First-principles data

Mn₂₃FeO₃₂ (P1̄, No. 2)
functional: DFT-HSE06
calculated band gap: 2.55 eV

Zr₂IrGa₃ (P6₃/mmc, No. 194)
functional: DFT-r2SCAN
calculated band gap: 0.00 eV

Ca₃CePu₂N₆ (C2/m, No. 12)
functional: DFT-HSE06
calculated band gap: 1.34 eV

BaYPt2P2 (P-3m1)
functional: DFT-r2SCAN
calculated band gap: 0.00 eV

Sr₂BiGaSe₅ (Cmc2₁, No. 36)
functional: DFT-HSE06
calculated band gap: 1.70 eV

GaS₂BrO₈ (C2/m, No. 12)
functional: DFT-HSE06
calculated band gap: 3.99 eV

C₂₈H₃₄ (P1̄, No. 2)
functional: DFT-HSE06
calculated band gap: 3.86 eV

Zr₃Cu₄Sn₄ (Immm, No. 71)
functional: DFT-HSE06
calculated band gap: 0.00 eV

CuPdSe₄ (P2/c, No. 13)
functional: DFT-HSE06
calculated band gap: 0.00 eV

Cs₄TcSiS₆ (P1, No. 1)
functional: r²SCAN+rVV10
calculated band gap: 1.12 eV

Ba₆ZnCo₅Si₆O₂₄ (P1, No. 1)
functional: r²SCAN+U
calculated band gap: 3.57 eV

Tl₃Bi₂PuTe₆ (C2/m, No. 12)
functional: DFT-HSE06
calculated band gap: 1.07 eV

Tl₂MnUTe₄ (P2/m, No. 10)
functional: DFT-HSE06
calculated band gap: 0.61 eV

Ba₂HfTe₂S₂ (I4/mmm, No. 139)
functional: DFT-HSE06
calculated band gap: 0.81 eV

C₁₄H₁₈Br₂N₂ (P1, No. 1)
functional: DFT-HSE06
calculated band gap: 3.23 eV

K₃LaSi₂O₇ (P6₃/mmc, No. 194)
functional: DFT-HSE06
calculated band gap: 5.05 eV

C₇H₉ClN₄O₂ (P1̄, No. 2)
functional: DFT-HSE06
calculated band gap: 3.09 eV

Bi4Po2O9Br2 (P4mm)
functional: DFT-HSE06
calculated band gap: 2.75 eV

C₁₄H₁₂Cl₂Cu₂N₆ (C2/c, No. 15)
functional: r²SCAN+rVV10
calculated band gap: 1.41 eV

TiMnPt14 (P4/mmm)
functional: DFT-r2SCAN
calculated band gap: 0.00 eV

NaSn(CO₃)(PO₄) (P2₁/m, No. 11)
functional: DFT-HSE06
calculated band gap: 5.39 eV

Li₃CaCoN₃ (R3̄, No. 148)
functional: DFT-HSE06
calculated band gap: 0.00 eV

ordered Mg₁.₅Zn₃.₅Cu (R3̄m, No. 166)
functional: DFT-r2SCAN
calculated band gap: 0.00 eV

Li₃Y₂TiS₆ (C2/m, No. 12)
functional: DFT-HSE06
calculated band gap: 1.94 eV